DFT results

[binary-encounter-Bethe (BEB) theory on Hartree-Fock orbitals with an ωB97M-V threshold] gaseous W(CO)4(NH3), name: amminetetracarbonyltungsten (remark: not checked against measurements; Hartree-Fock's electronic state may differ from DFT's): total electron-impact ionization cross section at 50 eV = 17.8 Å², total electron-impact ionization cross section at 70 eV = 19.3 Å², total electron-impact ionization cross section at 100 eV = 19.3 Å², total electron-impact ionization cross section at 200 eV = 16.1 Å², total electron-impact ionization cross section at 500 eV = 9.81 Å², total electron-impact ionization cross section at 1000 eV = 6.05 Å²
[binary-encounter-Bethe (BEB) theory on Hartree-Fock orbitals with an ωB97M-V threshold] gaseous Ti(OEt)3, name: triethoxotitanium (remark: not checked against measurements; Hartree-Fock's electronic state may differ from DFT's): total electron-impact ionization cross section at 50 eV = 21.5 Å², total electron-impact ionization cross section at 70 eV = 23.5 Å², total electron-impact ionization cross section at 100 eV = 23.5 Å², total electron-impact ionization cross section at 200 eV = 19.3 Å², total electron-impact ionization cross section at 500 eV = 11.7 Å², total electron-impact ionization cross section at 1000 eV = 7.17 Å²
[binary-encounter-Bethe (BEB) theory on Hartree-Fock orbitals with an ωB97M-V threshold] gaseous Co(tBu-dad), name: (1,4-di-tert-butyl-1,4-diazabutadiene)cobalt (remark: not checked against measurements; its ionization threshold is unsure; Hartree-Fock's electronic state may differ from DFT's; a ground state's spin is unsure): total electron-impact ionization cross section at 50 eV = 29.2 Å², total electron-impact ionization cross section at 70 eV = 31.2 Å², total electron-impact ionization cross section at 100 eV = 30.7 Å², total electron-impact ionization cross section at 200 eV = 24.9 Å², total electron-impact ionization cross section at 500 eV = 15.0 Å², total electron-impact ionization cross section at 1000 eV = 9.19 Å²
[binary-encounter-Bethe (BEB) theory on Hartree-Fock orbitals with an ωB97M-V threshold] gaseous MnCp, name: (cyclopentadienyl)manganese (remark: not checked against measurements; Hartree-Fock's electronic state may differ from DFT's): total electron-impact ionization cross section at 50 eV = 13.9 Å², total electron-impact ionization cross section at 70 eV = 14.4 Å², total electron-impact ionization cross section at 100 eV = 13.9 Å², total electron-impact ionization cross section at 200 eV = 11.1 Å², total electron-impact ionization cross section at 500 eV = 6.63 Å², total electron-impact ionization cross section at 1000 eV = 4.07 Å²
[binary-encounter-Bethe (BEB) theory on Hartree-Fock orbitals with an ωB97M-V threshold] gaseous tBu, name: tert-butyl radical (remark: not checked against measurements): total electron-impact ionization cross section at 50 eV = 10.4 Å², total electron-impact ionization cross section at 70 eV = 11.0 Å², total electron-impact ionization cross section at 100 eV = 10.7 Å², total electron-impact ionization cross section at 200 eV = 8.42 Å², total electron-impact ionization cross section at 500 eV = 4.90 Å², total electron-impact ionization cross section at 1000 eV = 2.96 Å²
[binary-encounter-Bethe (BEB) theory on Hartree-Fock orbitals with an ωB97M-V threshold] gaseous Hf(NMe2)4, name: tetrakis(dimethylamido)hafnium (TDMAH) (remark: not checked against measurements; Hartree-Fock's electronic state may differ from DFT's): total electron-impact ionization cross section at 50 eV = 33.5 Å², total electron-impact ionization cross section at 70 eV = 35.7 Å², total electron-impact ionization cross section at 100 eV = 34.9 Å², total electron-impact ionization cross section at 200 eV = 27.8 Å², total electron-impact ionization cross section at 500 eV = 16.3 Å², total electron-impact ionization cross section at 1000 eV = 9.91 Å²
[binary-encounter-Bethe (BEB) theory on Hartree-Fock orbitals with an ωB97M-V threshold] gaseous InH(OtBu), name: (tert-butoxo)hydridoindium (remark: not checked against measurements): total electron-impact ionization cross section at 50 eV = 15.2 Å², total electron-impact ionization cross section at 70 eV = 16.3 Å², total electron-impact ionization cross section at 100 eV = 16.1 Å², total electron-impact ionization cross section at 200 eV = 13.1 Å², total electron-impact ionization cross section at 500 eV = 7.92 Å², total electron-impact ionization cross section at 1000 eV = 4.87 Å²
[binary-encounter-Bethe (BEB) theory on Hartree-Fock orbitals with an ωB97M-V threshold] gaseous Ir(C5Me5)(C2H4)2, name: bis(ethylene)(pentamethylcyclopentadienyl)iridium (remark: not checked against measurements; Hartree-Fock's electronic state may differ from DFT's): total electron-impact ionization cross section at 50 eV = 38.1 Å², total electron-impact ionization cross section at 70 eV = 40.3 Å², total electron-impact ionization cross section at 100 eV = 39.2 Å², total electron-impact ionization cross section at 200 eV = 31.1 Å², total electron-impact ionization cross section at 500 eV = 18.2 Å², total electron-impact ionization cross section at 1000 eV = 11.0 Å²
[binary-encounter-Bethe (BEB) theory on Hartree-Fock orbitals with an ωB97M-V threshold] gaseous MoCp(CO)2(NO), name: dicarbonyl(cyclopentadienyl)(nitrosyl)molybdenum (remark: not checked against measurements; its ionization threshold is unsure; Hartree-Fock's electronic state may differ from DFT's): total electron-impact ionization cross section at 50 eV = 21.3 Å², total electron-impact ionization cross section at 70 eV = 23.1 Å², total electron-impact ionization cross section at 100 eV = 23.0 Å², total electron-impact ionization cross section at 200 eV = 18.9 Å², total electron-impact ionization cross section at 500 eV = 11.5 Å², total electron-impact ionization cross section at 1000 eV = 7.04 Å²
[binary-encounter-Bethe (BEB) theory on Hartree-Fock orbitals with an ωB97M-V threshold] gaseous Ru(CO)4(thf), name: tetracarbonyl(tetrahydrofuran)ruthenium (remark: not checked against measurements; Hartree-Fock's electronic state may differ from DFT's): total electron-impact ionization cross section at 50 eV = 23.0 Å², total electron-impact ionization cross section at 70 eV = 25.5 Å², total electron-impact ionization cross section at 100 eV = 25.8 Å², total electron-impact ionization cross section at 200 eV = 21.8 Å², total electron-impact ionization cross section at 500 eV = 13.4 Å², total electron-impact ionization cross section at 1000 eV = 8.29 Å²
[binary-encounter-Bethe (BEB) theory on Hartree-Fock orbitals with an ωB97M-V threshold] gaseous Ti(NH2)2(NMe2)2, name: diamidobis(dimethylamido)titanium (remark: not checked against measurements; Hartree-Fock's electronic state may differ from DFT's): total electron-impact ionization cross section at 50 eV = 22.7 Å², total electron-impact ionization cross section at 70 eV = 24.2 Å², total electron-impact ionization cross section at 100 eV = 23.8 Å², total electron-impact ionization cross section at 200 eV = 19.2 Å², total electron-impact ionization cross section at 500 eV = 11.4 Å², total electron-impact ionization cross section at 1000 eV = 6.92 Å²
[binary-encounter-Bethe (BEB) theory on Hartree-Fock orbitals with an ωB97M-V threshold] gaseous Te(NH2)(NEtMe), name: amido(ethylmethylamido)tellurium (remark: not checked against measurements): total electron-impact ionization cross section at 50 eV = 16.9 Å², total electron-impact ionization cross section at 70 eV = 17.6 Å², total electron-impact ionization cross section at 100 eV = 17.0 Å², total electron-impact ionization cross section at 200 eV = 13.2 Å², total electron-impact ionization cross section at 500 eV = 7.66 Å², total electron-impact ionization cross section at 1000 eV = 4.62 Å²
[binary-encounter-Bethe (BEB) theory on Hartree-Fock orbitals with an ωB97M-V threshold] gaseous Ni(OMe), name: methoxonickel (remark: not checked against measurements; Hartree-Fock's electronic state may differ from DFT's): total electron-impact ionization cross section at 50 eV = 7.06 Å², total electron-impact ionization cross section at 70 eV = 7.58 Å², total electron-impact ionization cross section at 100 eV = 7.57 Å², total electron-impact ionization cross section at 200 eV = 6.43 Å², total electron-impact ionization cross section at 500 eV = 4.11 Å², total electron-impact ionization cross section at 1000 eV = 2.61 Å²
[binary-encounter-Bethe (BEB) theory on Hartree-Fock orbitals with an ωB97M-V threshold] gaseous MoCp2(OH)2, name: bis(cyclopentadienyl)dihydroxomolybdenum (remark: not checked against measurements; Hartree-Fock's electronic state may differ from DFT's): total electron-impact ionization cross section at 50 eV = 28.1 Å², total electron-impact ionization cross section at 70 eV = 30.1 Å², total electron-impact ionization cross section at 100 eV = 29.6 Å², total electron-impact ionization cross section at 200 eV = 23.9 Å², total electron-impact ionization cross section at 500 eV = 14.2 Å², total electron-impact ionization cross section at 1000 eV = 8.68 Å²
[binary-encounter-Bethe (BEB) theory on Hartree-Fock orbitals with an ωB97M-V threshold] gaseous Ni(CO)2(PH3), name: dicarbonyl(phosphine)nickel (remark: not checked against measurements; its ionization threshold is unsure; Hartree-Fock's electronic state may differ from DFT's): total electron-impact ionization cross section at 50 eV = 10.8 Å², total electron-impact ionization cross section at 70 eV = 12.1 Å², total electron-impact ionization cross section at 100 eV = 12.4 Å², total electron-impact ionization cross section at 200 eV = 11.0 Å², total electron-impact ionization cross section at 500 eV = 7.15 Å², total electron-impact ionization cross section at 1000 eV = 4.55 Å²